Calculated properties

Q: What does LDA+U give for Sr2UP2O10 (space group #12) (remark: doubtful)?
A: The electron effective mass is 8.08 m_e.

Q: What does DFT (r2SCAN) give for ScAgSe2 (space group #164) (+2.25% biaxial strain parallel to (10-10))?
A: The electron effective mass is 0.53 m_e.

Q: What does mBJ give for Mg2Hg3ZnS6 (space group #156)?
A: The electron effective mass is 0.24 m_e.

Task: estimate the HSE06+D3 result for carbonyl sulphide (space group #160) (+1% biaxial strain parallel to (10-10)).
Answer: electron effective mass 1.49 m_e